Calculated properties

r2SCAN gives CdTe (cadmium(II) telluride) (#216) ([100] compression with full transverse and shear relaxation) a d(Cd–Te) of the most stretched bond at compressive strain εc = 0% of 2.838 angstrom, a d(Cd–Te) of the most stretched bond at compressive strain εc = 0.8% of 2.836 angstrom, a d(Cd–Te) of the most stretched bond at compressive strain εc = 2% of 2.834 angstrom, a d(Cd–Te) of the most stretched bond at compressive strain εc = 4% of 2.832 angstrom, a d(Cd–Te) of the most stretched bond at compressive strain εc = 6% of 2.831 angstrom and a d(Cd–Te) of the most stretched bond at compressive strain εc = 8% of 2.830 angstrom.